Ba2Li3NaAs3 (P-62m) by r2SCAN+rVV10 => density 3.91 g/cm³, energy above competing phases 156 meV/atom, cohesive energy 3.06 eV/atom, states at Fermi level 0.44 per eV per atom
AgMgLi (I4mm), wavelength: 350, thickness: 10 by PBEsol, for the best-conducting or the mean polarisation => energy of the lowest plasmon for the best-conducting or the mean polarisation 8.34 eV
zinc-blende mercury(II) telluride by r2SCAN+rVV10 => plasmonic quality −ε1/ε2 at 800 nm 0.00
lithium tetrahydridoberyllate (Pc), start: r²SCAN by G0W0@r2SCAN => least direct gap by G0W0 from r2SCAN 7.34 eV, excess of the least direct gap over the band gap by G0W0 from r2SCAN 0.04 eV
TlBa (Pm-3m) by DFT (r2SCAN) => largest atomic moment 0.46 μB, magnetisation 0.00 T, lead of parallel spins over the best other order -37 meV per magnetic atom
PdCsH (Cmcm) by DFT (r2SCAN) => net moment 0.00 μB/atom
plumboselite (Pb3O5Se) (Cmc2_1) by r2SCAN+rVV10 => energy of formation -1.23 eV/atom
HfMgLiH5 (R3m) by DFT (r2SCAN) => energy of formation -0.37 eV/atom
Pd2Tc3Li (P-6m2) by DFT (PBEsol) => phonon-limited resistivity at 300 K along the best direction 18.17 μΩ cm, ratio of the highest to the lowest resistivity by direction 4.74, phonon-limited resistivity at 77 K by Ziman's formula 3.57 μΩ cm, rise of the phonon-limited resistivity with temperature at 300 K 0.365 % per K, Drude lifetime of the electrons at 300 K 5.8 fs, plasma energy in PBEsol 5.85 eV
NbSiAs (P4/nmm) by r2SCAN+rVV10 => net moment 0.00 μB/atom
HfLi2As2 (P-3m1) by DFT (r2SCAN) => net moment 0.00 μB/atom
rhombohedral PbZrO3 (R3m) by DFT (PBEsol) => density 7.92 g/cm³; vs observed: PbZrO3 (Pbam): density = 8.3 g/cm³
GePoO4 (P2/c) by DFT (r2SCAN) => density 8.23 g/cm³, cohesive energy 4.29 eV/atom
AsSI (P21/c) by r2SCAN+D4 => calculated Kane energy of the transition across the least direct gap 0.01 eV
Sr5Sb2O2 (Pbam) by r2SCAN+rVV10 => energy of formation -2.08 eV/atom
MgB2O4 (C2/c), gap: G0W0 by the Bethe-Salpeter equation (on r2SCAN's bands) => binding energy of the lowest singlet exciton by the Bethe-Salpeter equation 0.833 eV, height of the first bright exciton above the lowest singlet 0.000 meV, separation of the lowest singlet from the first that isn't dark 0.000 meV, total oscillator strength of the first bright exciton 0.67 per nm³, best-polarised oscillator strength of the first bright exciton 2.0 per nm³, height of the lowest singlet exciton above the lowest triplet 129.5 meV